VPtSi (F-43m), (110) surface, 8.1 Å film by DFT-PBEsol -> work function φ 4.63 eV
Ga3PAs2 (P3m1), neutral As vacancy (site 2 of 2), 24-atom cell by DFT-PBE (remark: doubtful: the moment doesn't fit the electron count, so bands are partly filled on this k-mesh) -> cell spin magnetic moment 0.556 Bohr magnetons, maximum site-projected spin moment 0.037 Bohr magnetons
HfSn3Te8, two-dimensional crystal by optB88-vdW (remark: doubtful) -> work function φ 5.37 eV
trigonal Ti3Co3Ge2Si (No. 143), Ga_Ge defect (next to 6 Co and 3 Ti), site fraction 1/6 by DFT-PBEsol -> near-Fermi-level density of states (DOS, window half-width ≈ 0.4 eV) 0.746 states/eV per atom
orthorhombic Ta3WMo2 (No. 38), W_Ta^{×} defect (next to 4 Mo, 6 Ta and 4 W), 24-atom supercell, referenced to the pure elements by PET-OMAD-S (machine-learned potential) -> energy of formation 0.08 eV
monoclinic LaY2LuO6 (No. 6) by DFT-PBEsol -> lattice parameter a 5.808 angstrom, b-axis length 3.662 angstrom, c-axis lattice parameter 6.465 angstrom
InGa4As5 (Imm2), (100) surface, 6.2 Å film by DFT-PBE -> nearest-neighbor distance averaged over all atoms 2.498 angstrom, slab thickness between the outermost nuclei 4.824 angstrom, minimum nearest-neighbour distance 2.461 angstrom
wurtzite ZnSe(10-10) (No. 186), 13.8 Å thick by PBE+D3(BJ) -> EA 3.93 eV; vs lab value: ZnSe (F-43m): electron affinity 4.09 eV (approximate value)
rhombohedral Sc2CO(10-10) (No. 166), 5.6 Å thick by DFT-PBEsol -> calculated band gap Eg 0.00 eV
Hf2TiSe3Te3 (Cm) by DFT-r2SCAN -> near-Fermi-level density of states (DOS, window half-width ≈ 0.2 eV) 0.209 states/eV per atom
orthorhombic Nb2S3Te (No. 31), two-dimensional crystal, N = 4 layers by PBE+D3(BJ) (remark: doubtful) -> work function φ 5.73 eV
orthorhombic Mg2SeTe (No. 31), Se_Te^{×} defect, 32-atom supercell, referenced to the pure elements by PET-MAD-S 1.6 (machine-learned potential) -> energy of formation -0.79 eV